Simulation summary

Formula; Case; Method; Remark; Energy to release H to an interstitial site 4.0 Å into amorphous SiO2, Fermi level at the VBM of amorphous HfO2 [eV]
an O vacancy with added H near the interface of amorphous HfO2 on amorphous SiO2; 0.8 Å into the amorphous SiO2 from interface 1; r2SCAN; "one site in one model; a nearby site is lower; a lower state of another sort isn't counted; the passivant doesn't stay bonded at the defect; not checked against measurements"; 0.42